transition-state theory on r2SCAN+rVV10 (no better than guessing on published processes) gives the initial uptake of tris(dimethylamino)silane after the inhibitor (dimethylamino)trimethylsilane (100 Pa; a layer with a one-molecule gap in each cell wherever it stays) on pair of bare Ru(0001) and, as its reference, amorphous SiO2 with 4.1 OH/nm² (precursor gas at 10 Pa) (remark: this method missed its lab check on sticking probabilities; first steps on ideal surfaces, not a film's selectivity; one patch of a glass that a learned potential made; the slab has a lower form; this approach missed its lab check on selectivity; uptake on Ru(0001) may be too high; uptake on SiO2 is rough) a log10 of the uptake rate on Ru(0001) over that on SiO2 (150 °C) of 11.1 and a log10 of the uptake rate on Ru(0001) over that on SiO2 (250 °C) of 10.4.